rhombohedral InN5Y4 (space group R-3m) (same cell size and shape as Sc4InN5) was studied in r²SCAN, where its calculated smallest direct gap equals 1.051 eV. Y2ScInN4 (space group Pmmm) (+4.5% shear strain between [100] and [010]) was studied in LDA, where its calculated smallest direct gap equals 0.425 eV. AlB2N3 (space group Cm) was studied in mBJ, where its calculated smallest direct gap equals 4.179 eV. wurtzite MgTe was studied in vdW-DF-cx, where its calculated smallest direct gap equals 2.483 eV. In experiments on it, the band gap is 3.49 eV (β, wurtzite, direct). A sheet of InSe (ε_biax = +2% in plane) was studied in PBE, where its calculated smallest direct gap equals 1.150 eV. orthorhombic GeSeSnTe (space group Pmn2_1) (uniaxially strained by +1.5% along [100]) was studied in GW (G0W0 from PBE), where its calculated smallest direct gap equals 0.709 eV. Within LDA, GeSi2O6 (space group C222) is found to have a calculated smallest direct gap of 4.641 eV. monoclinic Al2LuScSe6 (space group P2_1/c) was studied in HSE06, where its calculated smallest direct gap equals 1.573 eV.